Relaxed structures from a DFT study of Sc on Si's site at the C core of the 30° Shockley partial in SiC (F-43m)

They can include metastable forms and reference structures, such as a clean host or a free molecule. Learned potentials proposed many of the starting structures, and made any amorphous part.

The defect in the dipole's cell (C288ScSi287, net moment 1 μB), relaxed in r2SCAN:
576
Lattice="16.4965 -15.1155 0.7512 15.6266 15.1155 -0.6638 0 0 12.3218" pbc="T T T"
C 9.608 7.248 -0.283
Si 20.339 5.344 -0.167
C 20.321 7.223 -0.172
Si 11.406 7.862 -0.194
Si 22.093 7.853 -0.226
C 11.426 9.755 -0.171
C 16.851 2.197 -0.057
Si 18.615 2.83 -0.081
C 13.222 4.713 -0.148
C 18.57 4.713 -0.125
Si 15.002 5.337 -0.125
C 14.987 7.225 -0.135
Si 16.766 7.849 -0.129
C 16.772 9.736 -0.104
Si 13.221 10.373 -0.109
Si 18.548 10.359 -0.122
C 18.569 12.247 -0.069
Si 11.664 0.293 0.038
Si 16.935 0.311 0.031
C 13.27 12.264 -0.037
Si 15.068 12.899 -0.018
C 13.504 -2.84 0.172
Si 10.004 -2.255 0.234
Si 20.633 -2.184 0.177
C 22.519 -5.321 0.312
C 24.322 -2.754 0.331
Si 8.262 -4.833 0.368
Si 24.315 -4.673 0.382
C 8.285 -3.013 0.361
C 6.465 -5.397 0.457
Si 4.704 -2.239 0.551
C 4.714 -0.329 0.648
Si 26.15 -2.171 0.651
Si 3.025 0.33 0.747
C 31.684 -0.321 0.844
Si 29.929 0.317 0.897
C 3.23 2.217 0.91
C 26.305 -0.284 0.954
Si 5.049 2.839 0.959
C 5.095 4.728 1.049
C 7.13 -0.645 1.135
Si 26.524 2.892 1.137
C 8.73 2.384 1.225
C 26.546 4.762 1.17
Si 6.899 5.349 1.168
Si 8.708 7.886 1.233
C 24.752 2.347 1.256
Si 10.538 2.848 1.346
C 10.534 4.739 1.316
Si 22.994 5.384 1.287
C 22.984 7.25 1.297
Si 21.27 2.845 1.4
C 15.9 4.708 1.424
C 21.234 4.727 1.365
Si 12.316 5.348 1.374
Si 17.674 5.336 1.415
C 12.309 7.237 1.36
C 17.655 7.22 1.407
Si 19.429 7.843 1.38
Si 14.094 7.856 1.403
C 14.109 9.746 1.431
C 19.426 9.723 1.401
Si 15.893 10.37 1.448
C 23.088 -0.307 1.49
Si 19.599 0.321 1.55
C 14.174 2.191 1.466
C 19.514 2.205 1.464
Si 15.945 2.822 1.47
C 15.935 12.261 1.51
Si 17.719 12.894 1.499
C 12.52 -0.334 1.627
C 17.845 -0.317 1.583
Si 14.273 0.304 1.584
Si 24.728 0.529 1.591
C 14.402 -12.903 1.693
Si 16.184 -12.271 1.671
C 16.232 -10.382 1.731
Si 18.017 -9.751 1.74
Si 16.221 -4.719 1.74
C 16.174 -2.835 1.69
Si 12.609 -2.216 1.714
Si 17.942 -2.202 1.684
Sc 8.912 0.325 1.68
Si 12.692 -9.741 1.781
C 12.693 -7.862 1.8
C 18.032 -7.862 1.763
Si 14.466 -7.233 1.767
Si 19.819 -7.232 1.796
C 14.448 -5.35 1.756
C 19.811 -5.342 1.779
Si 10.893 -4.743 1.823
Si 21.597 -4.704 1.825
C 10.859 -2.866 1.796
C 21.557 -2.817 1.762
Si 7.359 -2.381 1.848
Si 23.334 -2.154 1.783
C 23.411 -7.863 1.909
Si 9.138 -7.257 1.9
C 9.128 -5.39 1.915
C 25.22 -5.32 1.96
Si 5.571 -4.785 2.014
C 5.574 -2.913 2.046
Si 27.027 -4.721 2.109
Si 5.731 0.308 2.131
C 27.068 -2.829 2.187
Si 28.885 -2.215 2.262
C 2.186 -0.324 2.282
Si 0.437 0.317 2.329
C 29.032 -0.321 2.416
Si 27.298 0.324 2.504
C 5.976 2.173 2.493
C 27.379 2.224 2.646
Si 7.803 2.814 2.736
Si 25.662 5.38 2.733
Si 23.89 2.946 2.825
C 7.797 4.716 2.764
C 23.876 4.797 2.816
Si 9.606 5.338 2.83
C 9.607 7.243 2.802
C 11.453 2.166 2.943
C 22.163 2.225 2.941
C 13.213 4.702 2.932
Si 20.34 5.346 2.913
C 14.985 7.222 2.946
C 20.322 7.226 2.909
Si 11.405 7.861 2.887
Si 22.094 7.858 2.855
C 11.422 9.756 2.911
Si 22.223 0.334 3.04
C 16.853 2.197 3.021
Si 13.247 2.808 2.978
Si 18.615 2.83 2.998
C 18.571 4.714 2.954
Si 14.997 5.331 2.956
Si 16.767 7.849 2.952
C 16.777 9.739 2.977
Si 13.218 10.373 2.973
Si 18.557 10.363 2.96
C 13.261 12.265 3.047
C 18.6 12.258 3.01
C 15.193 -0.323 3.129
C 20.486 -0.307 3.118
Si 16.944 0.311 3.108
Si 15.058 12.898 3.065
C 17.058 -12.903 3.201
Si 18.852 -12.269 3.212
C 18.855 -2.83 3.248
Si 15.272 -2.208 3.219
Si 11.584 0.268 3.165
Si 13.529 -12.267 3.253
C 13.568 -10.379 3.304
C 18.904 -10.38 3.281
Si 20.7 -9.754 3.333
Si 15.347 -9.75 3.281
C 15.356 -7.863 3.303
Si 17.136 -7.233 3.301
C 11.79 -5.369 3.349
C 17.121 -5.346 3.288
Si 13.554 -4.728 3.299
Si 18.902 -4.716 3.302
C 13.514 -2.846 3.253
Si 20.629 -2.19 3.263
C 10.034 -7.873 3.413
C 20.72 -7.858 3.35
Si 11.805 -7.243 3.353
Si 22.514 -7.225 3.426
C 22.521 -5.319 3.394
C 24.332 -2.744 3.408
Si 9.975 -2.26 3.367
C 9.887 -0.455 3.414
C 6.455 -5.384 3.539
Si 8.222 -4.755 3.462
Si 24.318 -4.67 3.463
C 8.186 -2.838 3.466
Si 4.766 -2.25 3.632
Si 26.18 -2.183 3.73
C 4.941 -0.351 3.719
Si 3.136 0.307 3.814
C 31.655 -0.323 3.932
C 26.421 -0.317 4.047
Si 29.906 0.318 3.988
Si 24.775 0.527 3.956
C 3.257 2.201 3.986
Si 5.067 2.82 4.047
C 5.1 4.717 4.126
Si 26.538 2.899 4.222
C 24.782 2.341 4.342
C 26.552 4.767 4.252
Si 6.898 5.343 4.264
Si 8.706 7.882 4.316
C 8.747 2.108 4.38
C 10.512 4.691 4.399
C 21.232 4.728 4.445
Si 22.992 5.387 4.375
C 12.3 7.222 4.44
C 22.982 7.252 4.379
C 14.176 2.191 4.542
C 19.51 2.206 4.544
Si 10.543 2.787 4.452
Si 15.947 2.823 4.547
Si 21.266 2.846 4.484
C 15.901 4.709 4.503
Si 12.306 5.326 4.455
Si 17.675 5.337 4.495
C 17.656 7.221 4.487
Si 14.09 7.848 4.482
Si 19.431 7.846 4.461
C 14.106 9.74 4.51
C 19.429 9.727 4.485
Si 15.893 10.367 4.526
C 23.197 -0.27 4.595
Si 19.588 0.322 4.639
C 15.936 12.259 4.584
Si 17.722 12.894 4.572
C 12.559 -0.338 4.691
C 17.838 -0.317 4.667
Si 14.294 0.304 4.653
C 14.395 -12.903 4.774
Si 16.178 -12.27 4.753
C 16.229 -10.38 4.811
Si 18.014 -9.748 4.821
C 18.032 -7.859 4.844
Si 14.467 -7.233 4.85
C 14.449 -5.351 4.84
Si 16.221 -4.719 4.822
C 16.174 -2.835 4.774
C 21.573 -2.804 4.842
Si 12.618 -2.225 4.79
Si 17.94 -2.201 4.766
Si 12.695 -9.739 4.863
C 12.695 -7.861 4.884
Si 19.82 -7.229 4.878
C 19.815 -5.337 4.859
Si 10.902 -4.764 4.904
Si 21.603 -4.697 4.907
C 10.877 -2.907 4.876
Si 23.363 -2.136 4.871
Si 8.965 0.229 4.867
C 23.41 -7.867 4.995
Si 9.137 -7.259 4.963
C 9.13 -5.395 4.964
C 25.218 -5.322 5.042
Si 5.574 -4.773 5.105
Si 7.342 -2.302 5.113
Si 27.024 -4.724 5.195
C 5.579 -2.903 5.156
C 27.062 -2.832 5.281
C 2.2 -0.324 5.325
Si 28.878 -2.209 5.351
Si 0.448 0.316 5.385
Si 5.731 0.292 5.372
C 29.007 -0.316 5.52
Si 27.251 0.336 5.605
C 5.954 2.179 5.594
C 7.348 -0.494 5.696
C 27.379 2.228 5.732
Si 7.797 2.755 5.843
C 7.804 4.674 5.833
Si 25.657 5.382 5.814
Si 23.896 2.905 5.894
C 23.88 4.776 5.891
Si 9.602 5.323 5.911
C 9.606 7.232 5.881
Si 22.092 7.857 5.935
C 11.495 2.18 6.034
C 22.16 2.227 6.016
C 13.22 4.709 6.013
C 18.571 4.714 6.035
Si 15.001 5.335 6.036
Si 20.339 5.345 5.994
C 14.986 7.223 6.026
C 20.322 7.225 5.99
Si 16.766 7.849 6.032
Si 11.403 7.854 5.967
C 11.424 9.749 5.99
Si 18.549 10.361 6.04
Si 22.258 0.346 6.103
C 16.851 2.197 6.102
Si 13.268 2.821 6.062
Si 18.615 2.831 6.079
C 16.772 9.736 6.058
Si 13.22 10.37 6.052
C 18.571 12.247 6.093
C 13.27 12.261 6.124
Si 15.068 12.897 6.144
C 15.186 -0.322 6.218
C 20.503 -0.301 6.181
Si 11.676 0.293 6.214
Si 16.941 0.311 6.194
C 17.062 -12.904 6.275
Si 13.528 -12.268 6.337
Si 18.857 -12.272 6.286
C 13.511 -2.844 6.339
C 18.858 -2.827 6.326
Si 15.271 -2.207 6.303
Si 20.632 -2.183 6.338
C 9.988 -0.371 6.333
C 13.569 -10.381 6.386
C 18.904 -10.382 6.356
Si 15.346 -9.75 6.362
Si 20.7 -9.76 6.41
C 15.357 -7.864 6.384
C 20.719 -7.862 6.43
Si 11.804 -7.244 6.439
Si 17.136 -7.233 6.382
C 11.787 -5.371 6.439
C 17.124 -5.346 6.368
Si 13.553 -4.728 6.383
Si 18.903 -4.714 6.382
Si 10.002 -2.264 6.411
C 10.026 -7.861 6.495
Si 22.512 -7.229 6.506
C 22.517 -5.323 6.476
Si 8.257 -4.821 6.534
Si 24.314 -4.675 6.545
C 8.279 -3 6.532
C 24.322 -2.755 6.492
C 6.465 -5.394 6.618
Si 4.709 -2.234 6.713
Si 26.15 -2.172 6.813
C 4.737 -0.336 6.819
Si 3.05 0.321 6.905
C 31.685 -0.322 7.006
C 26.305 -0.285 7.116
Si 29.929 0.316 7.058
C 3.236 2.213 7.071
Si 5.057 2.826 7.127
C 5.095 4.719 7.21
Si 26.524 2.891 7.298
C 26.547 4.761 7.331
Si 6.902 5.324 7.336
C 7.37 -0.504 7.431
C 24.752 2.347 7.418
Si 22.995 5.386 7.448
Si 8.707 7.877 7.394
C 8.78 2.146 7.46
Si 10.562 2.808 7.532
C 10.522 4.702 7.48
C 21.235 4.729 7.526
Si 12.311 5.333 7.536
C 12.303 7.226 7.521
C 22.984 7.254 7.458
Si 19.433 7.849 7.541
C 14.179 2.194 7.628
C 19.515 2.207 7.624
Si 15.949 2.825 7.631
Si 21.271 2.846 7.561
C 15.902 4.711 7.585
Si 17.676 5.339 7.576
C 17.658 7.223 7.568
Si 14.092 7.851 7.564
C 14.107 9.742 7.592
C 19.432 9.731 7.562
Si 15.893 10.369 7.609
C 17.851 -0.316 7.745
C 23.088 -0.306 7.651
Si 14.286 0.307 7.747
Si 19.602 0.322 7.711
C 15.936 12.26 7.671
Si 17.722 12.895 7.66
Si 16.184 -12.272 7.832
Si 17.945 -2.201 7.845
C 12.535 -0.33 7.79
Si 9.003 0.269 7.75
Si 24.728 0.529 7.753
C 14.402 -12.904 7.854
C 16.23 -10.382 7.891
Si 18.015 -9.752 7.901
Si 12.693 -9.744 7.943
C 18.031 -7.862 7.924
Si 14.468 -7.235 7.929
C 14.452 -5.353 7.919
C 19.81 -5.341 7.939
Si 16.223 -4.72 7.901
C 16.179 -2.835 7.853
C 21.556 -2.815 7.922
Si 12.617 -2.215 7.877
Si 23.334 -2.154 7.944
C 12.696 -7.867 7.963
Si 19.817 -7.232 7.956
Si 10.896 -4.744 7.987
Si 21.595 -4.702 7.985
C 10.864 -2.862 7.96
Si 7.364 -2.305 8.009
C 23.413 -7.879 8.07
Si 9.139 -7.253 8.061
C 9.129 -5.385 8.076
C 25.219 -5.326 8.12
Si 5.578 -4.765 8.173
C 5.593 -2.892 8.204
Si 27.026 -4.725 8.27
C 27.067 -2.832 8.347
Si 5.801 0.279 8.273
Si 28.885 -2.216 8.423
C 2.193 -0.325 8.439
Si 0.443 0.316 8.488
C 29.031 -0.323 8.577
Si 27.298 0.323 8.665
C 5.984 2.16 8.656
C 27.379 2.223 8.807
Si 7.813 2.753 8.923
C 7.807 4.674 8.911
Si 25.662 5.381 8.894
Si 23.891 2.947 8.986
C 23.877 4.798 8.977
Si 9.603 5.325 8.991
C 9.606 7.234 8.962
Si 11.403 7.856 9.048
Si 22.096 7.865 9.015
C 11.479 2.183 9.118
C 22.163 2.226 9.101
Si 13.264 2.818 9.146
C 13.217 4.707 9.094
C 18.574 4.717 9.115
Si 15 5.335 9.117
Si 20.342 5.349 9.074
C 14.987 7.224 9.107
C 20.324 7.23 9.069
Si 16.769 7.851 9.112
C 16.779 9.741 9.138
C 11.421 9.753 9.071
Si 13.217 10.372 9.134
Si 18.56 10.367 9.119
Si 22.224 0.335 9.202
C 16.856 2.199 9.182
Si 18.618 2.832 9.159
C 13.261 12.264 9.207
C 18.605 12.261 9.171
Si 15.058 12.897 9.225
C 15.201 -0.321 9.29
C 20.487 -0.306 9.279
Si 11.59 0.3 9.299
Si 16.95 0.312 9.27
C 17.059 -12.904 9.361
Si 13.53 -12.268 9.414
Si 18.853 -12.271 9.369
C 18.903 -10.38 9.44
Si 15.347 -9.75 9.442
C 17.123 -5.346 9.45
C 13.519 -2.845 9.413
C 18.856 -2.829 9.41
Si 15.277 -2.207 9.38
Si 20.629 -2.189 9.424
C 9.784 -0.341 9.382
C 13.569 -10.381 9.466
Si 20.698 -9.753 9.489
C 15.357 -7.863 9.465
C 20.719 -7.857 9.508
Si 11.807 -7.244 9.514
Si 17.136 -7.233 9.462
C 11.794 -5.37 9.507
Si 13.558 -4.728 9.46
Si 18.902 -4.715 9.463
Si 9.955 -2.222 9.489
C 10.035 -7.872 9.573
Si 22.513 -7.223 9.579
C 22.519 -5.317 9.55
Si 8.224 -4.743 9.618
Si 24.317 -4.67 9.622
C 8.188 -2.822 9.619
C 24.331 -2.744 9.568
C 6.459 -5.374 9.699
Si 4.772 -2.24 9.788
Si 26.18 -2.183 9.89
C 4.954 -0.344 9.876
Si 3.146 0.309 9.967
C 31.656 -0.323 10.091
Si 29.907 0.317 10.148
Si 24.775 0.527 10.117
C 3.258 2.204 10.144
C 26.421 -0.317 10.208
Si 5.067 2.827 10.195
C 5.099 4.724 10.279
Si 26.538 2.9 10.383
C 26.552 4.767 10.413
Si 6.897 5.354 10.401
C 24.782 2.341 10.503
Si 22.992 5.388 10.535
C 22.983 7.254 10.538
Si 8.706 7.886 10.471
C 8.734 2.135 10.56
Si 10.547 2.798 10.622
Si 21.267 2.847 10.645
C 10.512 4.697 10.563
C 21.233 4.729 10.606
Si 12.308 5.33 10.618
C 12.301 7.224 10.601
C 17.658 7.223 10.648
Si 14.091 7.85 10.643
Si 19.432 7.848 10.622
C 19.431 9.73 10.646
C 14.182 2.195 10.706
C 19.511 2.207 10.705
Si 15.951 2.825 10.71
C 15.903 4.711 10.664
Si 17.677 5.339 10.655
C 14.107 9.741 10.67
Si 15.893 10.368 10.687
C 15.937 12.26 10.745
Si 17.722 12.895 10.73
C 12.549 -0.328 10.826
C 17.839 -0.317 10.83
C 23.197 -0.27 10.756
Si 14.291 0.308 10.803
Si 19.589 0.322 10.801
C 14.395 -12.904 10.935
Si 16.179 -12.27 10.912
C 16.174 -2.835 10.935
Si 12.615 -2.215 10.94
Si 17.941 -2.201 10.928
C 16.229 -10.381 10.972
Si 12.695 -9.738 11.024
Si 18.015 -9.748 10.981
C 12.695 -7.86 11.044
C 18.032 -7.858 11.005
Si 14.468 -7.233 11.011
Si 19.82 -7.228 11.037
C 14.45 -5.35 11.001
C 19.815 -5.336 11.02
Si 10.898 -4.75 11.047
Si 16.221 -4.719 10.983
C 10.867 -2.879 11.002
C 21.574 -2.803 11.002
Si 23.364 -2.136 11.031
Si 8.959 0.271 10.991
C 23.409 -7.859 11.139
Si 9.139 -7.258 11.12
C 9.131 -5.394 11.118
Si 21.603 -4.696 11.065
C 25.219 -5.319 11.2
Si 5.577 -4.771 11.266
C 5.584 -2.896 11.317
Si 7.353 -2.316 11.263
Si 27.025 -4.722 11.355
C 27.062 -2.831 11.441
Si 28.878 -2.209 11.512
C 2.2 -0.322 11.481
Si 0.446 0.317 11.544
Si 5.709 0.323 11.519
C 29.007 -0.315 11.68
Si 27.251 0.336 11.765
C 5.95 2.202 11.75
C 7.319 -0.5 11.893
C 27.379 2.229 11.893
Si 7.791 2.84 11.997
C 7.786 4.737 11.963
Si 25.657 5.383 11.974
Si 23.896 2.905 12.055
C 23.881 4.776 12.052
Si 9.598 5.346 12.068
C 11.493 2.188 12.193
C 22.16 2.227 12.177
Si 13.266 2.824 12.223
C 20.503 -0.301 12.343
Si 22.258 0.345 12.264
C 17.062 -12.903 12.435
Si 18.856 -12.269 12.443
C 10.009 -0.409 12.353
C 15.176 -0.321 12.374
Si 13.528 -12.268 12.498
C 13.569 -10.38 12.547
C 18.906 -10.38 12.515
Si 15.347 -9.75 12.523
C 15.358 -7.863 12.545
Si 17.137 -7.233 12.543
C 17.124 -5.346 12.53
Si 13.55 -4.723 12.54
Si 18.904 -4.715 12.543
C 18.858 -2.828 12.488
Si 15.266 -2.206 12.461
Si 20.701 -9.756 12.566
C 20.721 -7.859 12.589
Si 11.801 -7.237 12.595
C 11.781 -5.36 12.589
C 10.025 -7.859 12.654
Si 22.514 -7.225 12.66
